Calculated properties

pristine p(2×2)-reconstructed Ge(100) with buckled dimers, surface Ge atom (bonded to 3 Ge, and to C of the adsorbate; 0.4 Å below the adsorbate-free surface's top heavy atom) beside intact adsorbed dicobalt hexacarbonyl tert-butylacetylene, adsorbate coverage of 0.78 per nm² by HSE06 ΔSCF on r2SCAN+rVV10 geometries (remark: its lab check passed, but had no case like this; partly dissociated, with a bond stretched by over 18%; a 3p hole stands in for the 3d one) -> Ge 3d5/2 binding energy (referenced to the vacuum level of the adsorbate-free surface, calibrated to one measured line) 33.70 eV, Ge 3d5/2 binding energy shift relative to the substrate peak -0.12 eV